{"compound": "low-density amorphous structure of InGaZnO₄ at 5.53 grams per cubic centimetre", "system": "O atom (bonded to 2 In and 2 Zn; 3.34 Å from the defect) at an O vacancy holding one H (charge +1; as H on metal; the missing O was bonded to 3 Ga and 1 Zn; nearest metals Ga at 2.1 Å, Zn at 2.2 Å, Ga at 2.4 Å, Ga at 2.5 Å and Ga at 3.1 Å)", "method": "r²SCAN", "remark": "not checked against measurements; a learned potential made the glass; the structure isn't a minimum in HSE06; without the cell's charged background, about 0.2 eV higher per unit of positive charge; with the core hole its sign may differ", "initial-state O 1s binding-energy shift (relative to its element's mean in the defect-free film) [eV]": 0.61, "initial-state O 1s binding-energy shift (relative to the same atom without the defect) [eV]": 0.39}